Calculated properties

Crystal	Space group	Functional	Electrons per atom (filled shells, Ga 4s)	Band centre from the valence band top (filled shells, Ga 4s) [eV]	Electrons per atom (filled shells, Ga 4p)	Band centre from the valence band top (filled shells, Ga 4p) [eV]	Electrons per atom (filled shells, Ge 4s)	Band centre from the valence band top (filled shells, Ge 4s) [eV]
Na4Ga3Ge3O12I	P-43n	r2SCAN	0.5	-6.09	0.8	-3.49	0.5	-7.20